First-principles data

binary-encounter-Bethe (BEB) theory on Hartree-Fock orbitals with an ωB97M-V threshold run on gaseous SeCl(NH2), name: amidochloroselenium (remark: not checked against measurements) finished: electron-impact TICS at 10 eV = 0.189 Å², electron-impact TICS at 12 eV = 0.634 Å², electron-impact TICS at 15 eV = 1.88 Å², electron-impact TICS at 20 eV = 4.09 Å², electron-impact TICS at 30 eV = 7.02 Å², electron-impact TICS at 50 eV = 9.29 Å²
binary-encounter-Bethe (BEB) theory on Hartree-Fock orbitals with an ωB97M-V threshold run on gaseous Si2Br6, name: hexabromodisilane (remark: not checked against measurements) finished: electron-impact TICS at 10 eV = 0.00716 Å², electron-impact TICS at 12 eV = 0.555 Å², electron-impact TICS at 15 eV = 4.42 Å², electron-impact TICS at 20 eV = 11.8 Å², electron-impact TICS at 30 eV = 20.6 Å², electron-impact TICS at 50 eV = 26.8 Å²
binary-encounter-Bethe (BEB) theory on Hartree-Fock orbitals with an ωB97M-V threshold run on gaseous Pd(OAc)2, name: bis(acetato)palladium (remark: not checked against measurements; Hartree-Fock's electronic state may differ from DFT's) finished: electron-impact TICS at 10 eV = 0.0582 Å², electron-impact TICS at 12 eV = 0.397 Å², electron-impact TICS at 15 eV = 1.28 Å², electron-impact TICS at 20 eV = 4.39 Å², electron-impact TICS at 30 eV = 10.1 Å², electron-impact TICS at 50 eV = 15.8 Å²
binary-encounter-Bethe (BEB) theory on Hartree-Fock orbitals with an ωB97M-V threshold run on gaseous CClI3, name: chlorotriiodomethane (remark: not checked against measurements) finished: electron-impact TICS at 10 eV = 0.192 Å², electron-impact TICS at 12 eV = 1.86 Å², electron-impact TICS at 15 eV = 5.27 Å², electron-impact TICS at 20 eV = 10.2 Å², electron-impact TICS at 30 eV = 16.0 Å², electron-impact TICS at 50 eV = 19.6 Å²
binary-encounter-Bethe (BEB) theory on Hartree-Fock orbitals with an ωB97M-V threshold run on gaseous FeCl2(CO)4, name: tetracarbonyldichloroiron (remark: not checked against measurements; Hartree-Fock's electronic state may differ from DFT's) finished: electron-impact TICS at 10 eV = 0.500 Å², electron-impact TICS at 12 eV = 1.84 Å², electron-impact TICS at 15 eV = 3.98 Å², electron-impact TICS at 20 eV = 7.17 Å², electron-impact TICS at 30 eV = 13.1 Å², electron-impact TICS at 50 eV = 18.5 Å²
binary-encounter-Bethe (BEB) theory on Hartree-Fock orbitals with an ωB97M-V threshold run on gaseous SiMe2(NH2)2, name: diaminodimethylsilane (remark: not checked against measurements) finished: electron-impact TICS at 10 eV = 0.117 Å², electron-impact TICS at 12 eV = 0.535 Å², electron-impact TICS at 15 eV = 1.69 Å², electron-impact TICS at 20 eV = 4.78 Å², electron-impact TICS at 30 eV = 9.35 Å², electron-impact TICS at 50 eV = 13.2 Å²
binary-encounter-Bethe (BEB) theory on Hartree-Fock orbitals with an ωB97M-V threshold run on gaseous GaCl(NH2)2, name: diamidochlorogallium (remark: not checked against measurements) finished: electron-impact TICS at 10 eV = 0.0316 Å², electron-impact TICS at 12 eV = 0.324 Å², electron-impact TICS at 15 eV = 1.54 Å², electron-impact TICS at 20 eV = 3.87 Å², electron-impact TICS at 30 eV = 7.17 Å², electron-impact TICS at 50 eV = 10.0 Å²
binary-encounter-Bethe (BEB) theory on Hartree-Fock orbitals with an ωB97M-V threshold run on gaseous SiHBrI2, name: bromodiiodosilane (remark: not checked against measurements) finished: electron-impact TICS at 10 eV = 0.0666 Å², electron-impact TICS at 12 eV = 1.18 Å², electron-impact TICS at 15 eV = 4.19 Å², electron-impact TICS at 20 eV = 8.74 Å², electron-impact TICS at 30 eV = 13.9 Å², electron-impact TICS at 50 eV = 17.0 Å²
binary-encounter-Bethe (BEB) theory on Hartree-Fock orbitals with an ωB97M-V threshold run on gaseous ZnMe2(PH3), name: dimethyl(phosphine)zinc (remark: not checked against measurements) finished: electron-impact TICS at 10 eV = 0.163 Å², electron-impact TICS at 12 eV = 0.763 Å², electron-impact TICS at 15 eV = 2.17 Å², electron-impact TICS at 20 eV = 5.47 Å², electron-impact TICS at 30 eV = 9.91 Å², electron-impact TICS at 50 eV = 13.3 Å²
binary-encounter-Bethe (BEB) theory on Hartree-Fock orbitals with an ωB97M-V threshold run on gaseous GeHI2, name: diiodogermyl radical (remark: not checked against measurements) finished: electron-impact TICS at 10 eV = 0.253 Å², electron-impact TICS at 12 eV = 1.59 Å², electron-impact TICS at 15 eV = 4.45 Å², electron-impact TICS at 20 eV = 8.17 Å², electron-impact TICS at 30 eV = 12.2 Å², electron-impact TICS at 50 eV = 14.3 Å²
binary-encounter-Bethe (BEB) theory on Hartree-Fock orbitals with an ωB97M-V threshold run on gaseous In(SH)2, name: bis(sulfanyl)indium (remark: not checked against measurements) finished: electron-impact TICS at 10 eV = 0.297 Å², electron-impact TICS at 12 eV = 1.32 Å², electron-impact TICS at 15 eV = 3.22 Å², electron-impact TICS at 20 eV = 6.20 Å², electron-impact TICS at 30 eV = 9.53 Å², electron-impact TICS at 50 eV = 11.9 Å²
binary-encounter-Bethe (BEB) theory on Hartree-Fock orbitals with an ωB97M-V threshold run on gaseous IrO2Br2, name: dibromodioxoiridium (remark: not checked against measurements; its ionization threshold is unsure; Hartree-Fock's electronic state may differ from DFT's) finished: electron-impact TICS at 10 eV = 0.00875 Å², electron-impact TICS at 12 eV = 0.329 Å², electron-impact TICS at 15 eV = 1.79 Å², electron-impact TICS at 20 eV = 4.71 Å², electron-impact TICS at 30 eV = 9.05 Å², electron-impact TICS at 50 eV = 12.7 Å²